DFT results

According to HSE06+D3, ScCl3 in #148 has a maximum zone-centre vibrational frequency of the computational cell of 361.8 cm⁻¹. According to optPBE-vdW, Ag2HgSnS2TeSe in #8 has a maximum zone-centre vibrational frequency of the computational cell of 278.5 cm⁻¹. At the MACE-MPA-0 (machine-learned potential) level, W2IrNi in Pmmm shows a maximum zone-centre vibrational frequency of the computational cell of 182.2 cm⁻¹. According to r2SCAN meta-GGA, cubic spinel Zn2GeO4 has a maximum zone-centre vibrational frequency of the computational cell of 752.9 cm⁻¹. According to r2SCAN meta-GGA, Cu2ZrSeS2 in #8 has a maximum zone-centre vibrational frequency of the computational cell of 354.4 cm⁻¹ and an energy of mixing ΔE_mix (reference states: Cu2ZrS3 and Cu2ZrSe3, both in space group C2/m) of 1.638 meV/atom. At the r2SCAN+D3(BJ) level, Ta2O5 in #12 shows a maximum zone-centre vibrational frequency of the computational cell of 933.4 cm⁻¹. At the r2SCAN meta-GGA level, CaCd3F8 in #221 shows a maximum zone-centre vibrational frequency of the computational cell of 405.2 cm⁻¹ and an energy of mixing ΔE_mix (reference states: CaF2 and CdF2, both in space group Fm-3m) of 1.704 meV/atom. According to MACE-MPA-0 (machine-learned potential), Sr2CaGeO in P4/mmm has a maximum zone-centre vibrational frequency of the computational cell of 339.9 cm⁻¹. At the DFT (PBEsol) level, Sr3V2O8 in R-3m shows a maximum zone-centre vibrational frequency of the computational cell of 888.8 cm⁻¹. At the MACE-MPA-0 (machine-learned potential) level, Mn3Pt in #99 (remark: not the ground state; doubtful) shows a maximum zone-centre vibrational frequency of the computational cell of 207.4 cm⁻¹. According to HSE06+D3, Hf3ZrCl8 in R3m has a maximum zone-centre vibrational frequency of the computational cell of 338.2 cm⁻¹ and an energy of mixing ΔE_mix (reference states: ZrCl2 and HfCl2, both in space group R3m) of -0.053 meV/atom. According to GFN1-xTB (tight binding), SnSi3Ge3C in #8 has a maximum zone-centre vibrational frequency of the computational cell of 462.4 cm⁻¹ and an energy of mixing ΔE_mix (reference states: SnSi6C and SnGe6C, both in space group Cm) of -48.14 meV/atom. At the r2SCAN meta-GGA level, KSrBi in P4/nmm shows a maximum zone-centre vibrational frequency of the computational cell of 148.7 cm⁻¹. According to HSE06 hybrid DFT, Ba2Ca4HfO8 in I4/mmm has a maximum zone-centre vibrational frequency of the computational cell of 604.0 cm⁻¹. At the r2SCAN+D3(BJ) level, N4IBr3Cl4 in #2 shows a maximum zone-centre vibrational frequency of the computational cell of 2405 cm⁻¹ and an energy of mixing ΔE_mix (reference states: NBrCl and NICl, both in space group P-1) of 1.911 meV/atom. According to r2SCAN meta-GGA, Rb2Al2SiGe in #38 has a maximum zone-centre vibrational frequency of the computational cell of 431.6 cm⁻¹. According to HSE12s, ScInGa2N4 in #8 has a maximum zone-centre vibrational frequency of the computational cell of 697.7 cm⁻¹. According to HSE06 hybrid DFT, KRb2ScCl6 in #148 has a maximum zone-centre vibrational frequency of the computational cell of 286.4 cm⁻¹ and an energy of mixing ΔE_mix (reference states: K3ScCl6 and Rb3ScCl6, both in space group R-3) of -8.336 meV/atom. At the r2SCAN meta-GGA level, Pt4In7Sn in P-43m shows a maximum zone-centre vibrational frequency of the computational cell of 167.7 cm⁻¹. At the PET-MAD-S 1.6 (machine-learned potential) level, WC-type TaN shows a maximum zone-centre vibrational frequency of the computational cell of 576.3 cm⁻¹. According to HSE06 hybrid DFT, Cs2PbClI2Br3 in #42 has a maximum zone-centre vibrational frequency of the computational cell of 226.7 cm⁻¹. According to r2SCAN meta-GGA, CuHg2GaSe3S in #8 has a maximum zone-centre vibrational frequency of the computational cell of 302.8 cm⁻¹. At the r2SCAN meta-GGA level, CdSnAsBi in #24 shows a maximum zone-centre vibrational frequency of the computational cell of 197.6 cm⁻¹. According to DFT-LDA, Ag2WS4 in I-42m has a maximum zone-centre vibrational frequency of the computational cell of 450.0 cm⁻¹.